r²SCAN run on In2AsP [No. 122], temperature: 600, carriers: holes, doping: 19 finished: μh (AMSET, 600 K, second-best axis) = 59 cm2/V·s, POP share of the total hole scattering rate at 600 K (pure crystal) = 88 %, 1/τ_POP (holes, pure crystal, 600 K) = 48.6 per ps, hole drift mobility μ computed using AMSET at a carrier density of 10¹⁹ cm⁻³ and 600 K = 45 cm2/V·s, σ (p = 10¹⁹ cm⁻³, 600 K, AMSET) = 72 S/cm, maximum p-type power factor along the best axis at 600 K from AMSET = 36.2 μW/(cm K²)
r²SCAN run on SrZnOSe [P63mc], temperature: 600, carriers: holes, doping: 19 finished: μh (AMSET, 600 K, second-best axis) = 7 cm2/V·s, POP share of the total hole scattering rate at 600 K (pure crystal) = 96 %, 1/τ_POP (holes, pure crystal, 600 K) = 332.9 per ps, hole drift mobility μ computed using AMSET at a carrier density of 10¹⁹ cm⁻³ and 600 K = 5 cm2/V·s, σ (p = 10¹⁹ cm⁻³, 600 K, AMSET) = 8 S/cm, maximum p-type power factor along the best axis at 600 K from AMSET = 4.3 μW/(cm K²)
r²SCAN run on KSn [No. 142], temperature: 600, carriers: holes, doping: 19 finished: μh (AMSET, 600 K, second-best axis) = 6 cm2/V·s, POP share of the total hole scattering rate at 600 K (pure crystal) = 98 %, 1/τ_POP (holes, pure crystal, 600 K) = 219.9 per ps, hole drift mobility μ computed using AMSET at a carrier density of 10¹⁹ cm⁻³ and 600 K = 5 cm2/V·s, σ (p = 10¹⁹ cm⁻³, 600 K, AMSET) = 9 S/cm, maximum p-type power factor along the best axis at 600 K from AMSET = 3.9 μW/(cm K²)
r²SCAN run on AsSe2 [No. 4], temperature: 600, carriers: holes, doping: 19 finished: μh (AMSET, 600 K, second-best axis) = 6 cm2/V·s, POP share of the total hole scattering rate at 600 K (pure crystal) = 90 %, 1/τ_POP (holes, pure crystal, 600 K) = 175.8 per ps, hole drift mobility μ computed using AMSET at a carrier density of 10¹⁹ cm⁻³ and 600 K = 5 cm2/V·s, σ (p = 10¹⁹ cm⁻³, 600 K, AMSET) = 8 S/cm, maximum p-type power factor along the best axis at 600 K from AMSET = 9.6 μW/(cm K²)
r²SCAN+U run on Ba4Ag2O7 [P21/c], temperature: 600, carriers: holes, doping: 19 finished: μh (AMSET, 600 K, second-best axis) = 0.0 cm2/V·s, POP share of the total hole scattering rate at 600 K (pure crystal) = 99 %, 1/τ_POP (holes, pure crystal, 600 K) = 614.1 per ps, hole drift mobility μ computed using AMSET at a carrier density of 10¹⁹ cm⁻³ and 600 K = 0.0 cm2/V·s, σ (p = 10¹⁹ cm⁻³, 600 K, AMSET) = 1 S/cm, maximum p-type power factor along the best axis at 600 K from AMSET = 4.3 μW/(cm K²)